| Compound | Space group | Functional | Plasma energy [eV] | Root-mean-square Fermi velocity [×10⁵ m/s] | ρ0λ product [×10⁻¹⁶ Ω m²] | Lowest free-carrier plasma energy [eV] | Maximum plasma energy ħω_p [eV] | Resistivity–mean free path product along the best axis [×10⁻¹⁶ Ω m²] |
|---|---|---|---|---|---|---|---|---|
| Ir3Mn | Pmmn, #59 | r2SCAN | 3.43 | 2.42 | 11.3 | 1.84 | 4.38 | 7.05 |
| CuPdSrAs2 | P4/nmm, #129 | r2SCAN | 4.12 | 5.28 | 16.6 | 3.48 | 4.40 | 14.8 |